Computed values

* Ge1 P4 Si1 Zn2(100) (space group I-4): r2SCAN meta-GGA (remark: on (100), nearest to Zn) barrier to splitting adsorbed H2 in r2SCAN 0.49 eV, barrier to splitting gaseous H2 in r2SCAN 0.443 eV, transition-state energy for splitting H2 in r2SCAN 0.44 eV